First-principles data

With r2SCAN+rVV10, we obtain for the reaction O-AlH2(NMe3)* + H2O → O-AlH(OH)(NMe3)* + H2 (co-reactant's ligand exchange; following O-H* + AlH3(NMe3) → O-AlH2(NMe3)* + H2; the grafted Al is bonded to one O and one OH of the surface) on hydroxylated α-Al2O3(0001), with 15.3 bridging OH per nm² (1.37 nm² cell) a highest occupied level of the slab relative to the vacuum level after the reaction and removal of any gaseous product of -5.15 eV, a lowest unoccupied eigenvalue of the final-state slab (E<sub>vac</sub> = 0, any gas-phase product removed) of -0.61 eV and an outward dipole moment change Δμ per cell after the reaction step, relative to the surface before it, excluding any gas-phase product of -0.18 e Å.
With r2SCAN+rVV10, we obtain for the reaction O-H* + SiCl4 + NH3 → O-SiCl3* + NH3·HCl (first ligand exchange) on low-cristobalite SiO<sub>2</sub>(101) carrying 4.9 single (Q³) SiOH groups per 100 Å² (simulation box cross-sectional area: 1.63 nm2) a highest occupied level of the slab relative to the vacuum level before the reaction of -8.31 eV and a slab LUMO energy relative to vacuum before the reaction step of -1.59 eV.
Calculations on the etch step (*Si)2(*SiH)Si(NH2) + H2O(g) + H2O(g) → (*Si)2Si(NH2)(OH) + *SiH2 + H2O(g) (H2O breaking the Si-Si dimer bond, with a second H2O as the proton's relay) on Si(100)-(2×1) surface with one NH<sub>2</sub> and one H per dimer (all NH<sub>2</sub> on the same side of the dimer row) (simulation box with 1.18 nm² in-plane area) with r2SCAN+rVV10 (remark: its k-points omit Γ, so the gap may be too wide) yield a highest occupied level of the slab relative to the vacuum level before reaction of -4.54 eV, a lowest unoccupied level of the slab relative to the vacuum level before reaction of -3.02 eV, a highest occupied energy level of the slab relative to vacuum after the reaction step and removal of any gaseous product of -4.46 eV and a lowest unoccupied eigenvalue of the reacted slab, referenced to the vacuum level, with no gas-phase products present of -2.89 eV.
With r2SCAN+rVV10, we obtain for the etch step (*N)2(*NH)SiF + HF(g) + HF(g) → (*N)(*NH)SiF2 + *NH + HF(g) (HF breaking the Si-N back bond (to *N), with a second HF as the proton's relay) on β-Si<sub>3</sub>N<sub>4</sub>(0001) slab covered with 6.0 F/nm² and 6.0 NH/nm² (simulation box with 1.50 nm² in-plane area) (remark: one edge is a state of the slab's back) a highest occupied level of the slab relative to the vacuum level before reaction of -6.26 eV and a lowest unoccupied level of the slab relative to the vacuum level before reaction of -1.67 eV.
With r2SCAN+rVV10, we obtain for the reaction GeH3SiH3(g) + H* → GeH3* + SiH4(g) (exchange with a surface group; the molecule's Ge atom gives one of its own H atoms to the leaving group, and takes the surface's) at a surface Ge atom next to Si on H-covered Si(001)-2×1 (2.36 nm² cell) (remark: its k-points omit Γ, so the gap may be too wide) a highest occupied level of the slab relative to the vacuum level before the reaction of -5.38 eV, a slab LUMO energy relative to vacuum before the reaction step of -3.39 eV, a highest occupied level of the slab relative to the vacuum level after the reaction and removal of any gaseous product of -5.37 eV and a lowest unoccupied eigenvalue of the final-state slab (E<sub>vac</sub> = 0, any gas-phase product removed) of -3.39 eV.
With r2SCAN+rVV10, we obtain for the etch step Cl2(g) → Cl (on 1 O and 1 Zn) + Cl (on 2 Zn), with the surface's Zn-O formed, and Zn-O parted (Cl2 breaking its Cl-Cl bond) on bare (10-10) surface of wurtzite ZnO (simulation box with 1.34 nm² in-plane area) a highest occupied level of the slab relative to the vacuum level before reaction of -5.91 eV, a lowest unoccupied level of the slab relative to the vacuum level before reaction of -4.68 eV and a dipole change Δμ per cell along the outward surface normal (TS minus starting surface) of -0.43 e Å.
Calculations on the reaction O-H* + SiH2(NEt2)2 → O-SiH2(NEt2)* + HNEt2 (first ligand exchange) on hydroxylated monoclinic HfO<sub>2</sub>(001) surface bearing 7.6 bridging OH per nm² (simulation box cross-sectional area: 1.06 nm2) with r2SCAN+rVV10 yield a highest occupied level of the slab relative to the vacuum level before the reaction of -7.11 eV, a slab LUMO energy relative to vacuum before the reaction step of -2.31 eV, a highest occupied level of the slab relative to the vacuum level after the reaction and removal of any gaseous product of -6.26 eV and a lowest unoccupied eigenvalue of the final-state slab (E<sub>vac</sub> = 0, any gas-phase product removed) of -2.24 eV.